a-InGaZnO4 (cooling rate 270 K/ps), Zn atom (bonded to 5 O; 3.64 Å from the defect) at interstitial H (charge -1; as H on metal; nearest metals Zn at 1.7 Å, In at 1.8 Å, Ga at 2.5 Å, Zn at 3.3 Å and Zn at 3.3 Å); HSE06 on r2SCAN geometries (remark: such values missed their lab check; a learned potential made the glass; usually not the lowest form at this charge; the sign means little, as η is near 1); nuclear quadrupole coupling constant C_Q of ⁶⁷Zn: 6.5 MHz